0.7 µm of Ga2AsP, doped to 5e15 cm⁻³ | golden-rule ionisation rates on PBE orbitals with energies matched to HSE06 | electron ionisation threshold energy: 3.38 eV